Simulation summary

## bare RuAl (110) substrate, C atom (bonded to H, 2 C and Zr; one of 5 alike) of intact adsorbed ZrCp(NMe2)3, coverage 1.00 per nm²
r²SCAN+rVV10 results
internuclear distance of the carbon-hydrogen bond: 1.08 Å
minimum C–C bond length: 1.40 Å
largest bond length d(C–C): 1.42 Å
internuclear distance of the carbon-zirconium bond: 2.68 Å
z coordinate relative to the highest non-hydrogen atom of the slab without adsorbate: 5.2 Å

## amorphous SiO2 with 4.1 OH per nm², C atom (in C6H16N, which has no bond to the surface; bonded to 2 H, N and C; one of 3 alike) of reacted NEt3 (turned into C6H16N (with H from the slab, with no bond to the surface)), coverage 0.69 per nm²
r²SCAN+rVV10 results
remark: one small patch, and a learned potential made the glass; the surface is metastable, as it has a lower form; other products may be lower
internuclear distance of the carbon-hydrogen bond: 1.09 Å
internuclear distance of the carbon-nitrogen bond: 1.50 Å
d_C-C: 1.51 Å
z coordinate relative to the highest non-hydrogen atom of the slab without adsorbate: -1.3 Å

## clean (101) face of TiO₂ in the anatase structure, C atom (bonded to 3 H and O) of intact adsorbed MeOH, coverage 0.86 per nm²
r²SCAN+rVV10 results
internuclear distance of the carbon-hydrogen bond: 1.09 Å
internuclear distance of the carbon-oxygen bond: 1.44 Å
z coordinate relative to the highest non-hydrogen atom of the slab without adsorbate: 2.2 Å

## clean β-Ga₂O₃(010) surface, C atom (in C2H5S; bonded to 3 H and C) of reacted EtSH (split into C2H5S (on Ga) and H (on O)), coverage 0.73 per nm²
r²SCAN+rVV10 results
remark: the surface is metastable, as it has a lower form; other products may be lower
internuclear distance of the carbon-hydrogen bond: 1.09 Å
d_C-C: 1.52 Å
z coordinate relative to the highest non-hydrogen atom of the slab without adsorbate: 3.3 Å

## bare Ru(0001), C atom (in C5H5Co; bonded to H, 2 C and Co; one of 5 alike) of the adsorbed product of the step Co(C5H5)(CO)* → Co(C5H5)* + CO* (earlier: CoCp(CO)2 dissociates at its bond to CO), coverage 0.99 per nm²
r²SCAN+rVV10 results
remark: not fully relaxed in its magnetic state; may be in another magnetic state; the product may have lower forms
internuclear distance of the carbon-hydrogen bond: 1.08 Å
minimum C–C bond length: 1.42 Å
largest bond length d(C–C): 1.43 Å
internuclear distance of the carbon-cobalt bond: 2.08 Å
z coordinate relative to the highest non-hydrogen atom of the slab without adsorbate: 3.4 Å

## gaseous tris(acetylacetonato)gallium (Ga(acac)3), C atom (bonded to H and 2 C; one of 3 alike), isolated molecule
r²SCAN+rVV10 results
internuclear distance of the carbon-hydrogen bond: 1.08 Å
d_C-C: 1.40 Å

## AlN(0001), with NH2 on three in four of the top Al atoms and NH3 on the rest, C atom (in C2H3O2, which has no bond to the surface; bonded to 3 H and C) of reacted acetic acid (split into C2H3O2 (with no bond to the surface) and H (on N)), coverage 1.00 per nm²
r²SCAN+rVV10 results
remark: the slab has an unscreened polarization field; other products may be lower
internuclear distance of the carbon-hydrogen bond: 1.09 Å
d_C-C: 1.51 Å
z coordinate relative to the highest non-hydrogen atom of the slab without adsorbate: 4.3 Å

## clean CoSi₂(111) with the surface stacking sequence Si/Co/Si, C atom (in C6H18N3Si; bonded to 3 H and N; one of 6 alike) of reacted SiH(NMe2)3 (split into C6H18N3Si (on Co and Si) and H (on Co)), coverage 0.91 per nm²
r²SCAN+rVV10 results
remark: other products may be lower
internuclear distance of the carbon-hydrogen bond: 1.09 Å
internuclear distance of the carbon-nitrogen bond: 1.48 Å
z coordinate relative to the highest non-hydrogen atom of the slab without adsorbate: 2.7 Å

## dimerized Si(100) (2×1) with a monolayer of H, one on each dimer atom, C atom (in C7H10Ru; bonded to H, 2 C and Ru; one of 4 alike) of the adsorbed product of the step Si-H* + Ru(EtCp)(dmpd) → Si-Ru(EtCp)* + Hdmpd (dmpd = 2,4-dimethylpentadienyl), coverage 0.85 per nm²
r²SCAN+rVV10 results
remark: the product may have lower forms
internuclear distance of the carbon-hydrogen bond: 1.08 Å
minimum C–C bond length: 1.42 Å
largest bond length d(C–C): 1.44 Å
internuclear distance of the carbon-ruthenium bond: 2.14 Å
z coordinate relative to the highest non-hydrogen atom of the slab without adsorbate: 3.2 Å

## bare MgO (100) substrate, C atom (bonded to 3 H and C) of intact adsorbed EtOH, coverage 0.71 per nm²
r²SCAN+rVV10 results
internuclear distance of the carbon-hydrogen bond: 1.09 Å
d_C-C: 1.51 Å
z coordinate relative to the highest non-hydrogen atom of the slab without adsorbate: 3.5 Å

## bare GaN (101̄0) substrate, C atom (in C3H9Si; bonded to 3 H and Si; C-Si 1.91 Å) of the adsorbed product of the step SiMe3(NMe2) → SiMe3* + NMe2*, coverage 1.01 per nm²
r²SCAN+rVV10 results
remark: the product may have lower forms
internuclear distance of the carbon-hydrogen bond: 1.10 Å
z coordinate relative to the highest non-hydrogen atom of the slab without adsorbate: 2.1 Å

## aminated monoclinic HfO₂(001) with 3.8 × 10¹⁴ cm⁻² bridging NH₂ and 3.8 × 10¹⁴ cm⁻² bridging OH, C atom (in C3H9Si; bonded to 3 H and Si; one of 3 alike) of reacted SiMe3Cl (split into C3H9Si (on N) and Cl (on Hf)), coverage 0.95 per nm²
r²SCAN+rVV10 results
remark: the surface is metastable, as it has a lower form; other products may be lower
internuclear distance of the carbon-hydrogen bond: 1.09 Å
internuclear distance of the carbon-silicon bond: 1.86 Å
z coordinate relative to the highest non-hydrogen atom of the slab without adsorbate: 3.5 Å

## clean amorphous InGaZnO₄ surface, C atom (in CH3; bonded to 3 H, and to In of the surface) of reacted ZnMe2 (split into CH3Zn (on O) and CH3 (on In)), coverage 0.86 per nm²
r²SCAN+rVV10 results
remark: one small patch, and a learned potential made the glass; other products may be lower
internuclear distance of the carbon-hydrogen bond: 1.09 Å
adsorbate–substrate bond distance d(C–In): 2.14 Å
z coordinate relative to the highest non-hydrogen atom of the slab without adsorbate: 1.0 Å

## Mo(110), with half a layer of O in threefold hollows (2×1), C atom (in C6H16NSi; bonded to 3 H and C; one of 4 alike) of reacted SiH3(NiPr2) (split into C6H16NSi (on O) and H (on Mo)), coverage 0.89 per nm²
r²SCAN+rVV10 results
remark: other products may be lower
internuclear distance of the carbon-hydrogen bond: 1.09 Å
d_C-C: 1.53 Å
z coordinate relative to the highest non-hydrogen atom of the slab without adsorbate: 4.4 Å

## OH/4H-SiC(0001) (1 OH on every top-layer Si), C atom (in C5H9N2, which has no bond to the surface; bonded to 3 H and N; one of 2 alike) of reacted 1,3-dimethylimidazol-2-ylidene (turned into C5H9N2 (with H from the slab, with no bond to the surface)), coverage 1.02 per nm²
r²SCAN+rVV10 results
remark: an idealized termination; other products may be lower
internuclear distance of the carbon-hydrogen bond: 1.09 Å
internuclear distance of the carbon-nitrogen bond: 1.45 Å
z coordinate relative to the highest non-hydrogen atom of the slab without adsorbate: 2.6 Å

## H/Si₀.₅Ge₀.₅(100)-(2×1) with two H per dimer, one on each atom, C atom (in C4H12HfO4; bonded to 3 H and O; C-O 1.46 Å) of reacted Hf(OMe)4 (inserted into a surface Ge-Si bond), coverage 0.82 per nm²
r²SCAN+rVV10 results
remark: one random arrangement of the alloy; other products may be lower
internuclear distance of the carbon-hydrogen bond: 1.09 Å
z coordinate relative to the highest non-hydrogen atom of the slab without adsorbate: 2.6 Å